Simulation summary

* tetragonal hafnium(IV) oxide, uniaxially strained by -0.8% along [110]: r2SCAN meta-GGA (remark: doubtful) directional harmonic mean hole mass ⟨1/m_h*⟩⁻¹ 1.230 m₀